Simulation summary

[HSE06] Mo4 O48 P8 Ti1 Zr7 (space group P1): net moment = 0.00 μB/atom
[r2SCAN] O4 Sb1 Y1 (space group P-1): energy of formation = -2.63 eV/atom
[r2SCAN+rVV10] Gd3AlO (space group Pm-3m): density = 7.91 g/cm³, energy above competing phases = 0 meV/atom, cohesive energy = 5.36 eV/atom, states at Fermi level = 0.35 per eV per atom
[HSE06, as a correction to r2SCAN+rVV10] As4 Se4(010) (space group P21/c): ionisation energy by HSE06 = 5.44 eV, electron affinity by HSE06 at the most stable face = 3.94 eV
[the study of doping limits (r2SCAN+rVV10, against HSE06's band edges)] In3 S6 Sc1 (space group I41/amd): p-type doping limit above the valence-band top = 0.94 eV, n-type doping limit below the conduction-band bottom = -0.32 eV, higher doping limit = 0.94 eV
[r2SCAN] Li2 N2 Ti1 (space group P-3m1): calculated least direct gap = 1.77 eV
[G0W0 from r2SCAN (with r2SCAN's spin-orbit coupling added)] La6 O12 W1 (space group R-3): calculated least direct gap by G0W0 with spin-orbit coupling = 4.95 eV, calculated excess of the least direct gap over the band gap by G0W0 with spin-orbit coupling = 0.00 eV
[HSE06] Cs1 Se3 Y1 Zn1 (space group Cmcm): calculated band gap = 3.05 eV; vs expt.: band gap 2.41 eV (orthorhombic, single crystal, (010) face)
[r2SCAN] Cu2 La3(11-20) (space group R-3): surface energy = 0.86 J/m2
[the study of doping limits (r2SCAN, against HSE06's band edges)] B2 Ge1 O6 Pb1 (space group R-3): p-type doping limit above the valence-band top = 1.03 eV
[r2SCAN] Al4 Co1 Fe3 (space group P4/mmm): root-mean-square Fermi velocity = 4.00 10⁵ m/s, plasma frequency along a = 2.82 eV, plasma frequency along b = 2.82 eV, plasma frequency along c = 2.68 eV
[r2SCAN+rVV10] Ag24 P7 Pd1 Te32 (space group P1): calculated band gap = 0.00 eV
[RPBE] Se1 Zn1(110): adsorption energy of H by RPBE = 1.79 eV
[HSE06] Ag2 In2 Se3 Te1 (space group C2): calculated band gap = 0.92 eV
[HSE06] Hg3 In2 Te6 (space group C2): calculated least direct gap = 1.00 eV, calculated band gap with spin-orbit coupling = 0.72 eV; vs expt.: Hg3 In2 Te6 (defect zincblende, F-43m): band gap 0.73 eV (single crystal, direct); Hg3 In2 Te6 (phase not stated): band gap 0.78 eV (100 K)
[r2SCAN+rVV10] La2 Mg1 Ni1 O6 (space group R-3): bulk modulus = 174 GPa
[r2SCAN] Al2 Co1 Fe4 (space group R-3m): bulk modulus = 156 GPa
[the study of adsorption in HSE06 (starting from r2SCAN's structures)] ilmenite-type MnSnO3(0001): adsorption energy of OH by HSE06 = 0.79 eV
[a hydrogen-like model (on r2SCAN+rVV10's band mass)] Cd1 Hg2 Mg1 S4 (space group I-42m), H_i (remark: a hydrogen-like estimate): defect's donor level by HSE06, below the conduction-band bottom = 0.01 eV, defect's deepest level by HSE06, from the nearer band edge = 0.01 eV
[r2SCAN+U] melilite-type K2CoV2O7(001): adsorption energy of H on an anion = 0.10 eV
[r2SCAN] Na1 Nb1 O6 Sr3 (space group R-3c): shear modulus = 57 GPa, Young's modulus = 144 GPa
[r2SCAN] Mg1 N1 Sc2(10-12) (space group P63/mmc): work function = 3.38 eV
[HSE06] tetragonal BaTiO3 (space group P4mm): calculated least direct gap = 3.89 eV, density = 6.00 g/cm³, energy above competing phases = -26 meV/atom; vs expt.: smallest direct gap 3.05 eV (tetragonal, single crystal, 298 K, from k^2 extrapolation, optical absorption edge), density 6 g/cm³ (300 K)
[HSE06] ZnInGaS4 (space group I-4): calculated band gap = 3.09 eV
[r2SCAN] Ge1 Ru1 V2(113) (space group Ama2): surface energy = 2.34 J/m2
[band alignment in G0W0 (on r2SCAN's bands)] AgCd3InS5 (space group P1), (021) surface (remark: a learned potential puts a cut that couldn't be used 0.07 J/m² lower): ionisation energy by G0W0 = 6.94 eV, electron affinity by G0W0 at the most stable face = 4.98 eV
[PBEsol] CdP4 (space group P21/c): net moment = 0.00 μB/atom
[r2SCAN] Cu6TiVSe8 (space group F-43m), (311) surface: surface energy = 0.53 J/m2
[r2SCAN] Na2 O9 W3 (space group P-3m1): bulk modulus = 241 GPa
[r2SCAN] Ca4 N2 S1 (space group Pnma): calculated least direct gap = 2.44 eV
[r2SCAN+rVV10] Cu1 O4 Sr2 (space group I4/mmm): net moment = 0.00 μB/atom
[r2SCAN] O7 Sn1 Ti3 (space group P21/m): volume = 12.0 Å³/atom